Computed values

When BaLaScZrO6 (C2/m) (start: r²SCAN) is calculated with GW (G₀W₀@r2SCAN), the computed energy band gap is 5.7 eV.

When In2O (P-3m1) is calculated with r2SCAN+rVV10, the computed energy band gap is 0.0 eV.

We ran HSE06 on Pb2NiTeO6 (C2/m) and found that its computed energy band gap is 3.5 eV.

We ran r²SCAN on RhIr2Sn3 (Amm2) and found that its computed energy band gap is 0.0 eV.